Calculated properties

r²SCAN run on Fe8Co2Ge in C2/m finished: E_form = -0.07 eV per atom
r²SCAN run on Be2(BO3)Br in R-3c finished: E_form = -2.50 eV per atom
r²SCAN run on Au₄HfMn in C2/m, no. 12 finished: E_form = -0.47 eV per atom
r²SCAN run on PRh₂SiYb in I4mm, no. 107 finished: E_form = -1.17 eV per atom
r²SCAN run on Ru₃Si₂Ta₂ in R3m, no. 160 finished: E_form = -0.62 eV per atom
r²SCAN run on NaO₂Pu in C2/c, no. 15 finished: E_form = -2.73 eV per atom
r²SCAN run on AgFeLa₄ in C2/c, no. 15 finished: E_form = -0.01 eV per atom
r²SCAN+rVV10 run on C11H11NO4 in P-1 finished: E_form = -0.38 eV per atom
r²SCAN+rVV10 run on BrIPa in C2/m, no. 12 finished: E_form = -1.16 eV per atom
r²SCAN run on P₃Pt₇Sr₂Ta in I4̄m2, no. 119 finished: E_form = -0.94 eV per atom
r²SCAN run on Cl₃Eu₃O₆W in P6₃/m, no. 176 finished: E_form = -2.77 eV per atom
r²SCAN run on Al₇Ga₂Y₃ in Cmmm, no. 65 finished: E_form = -0.44 eV per atom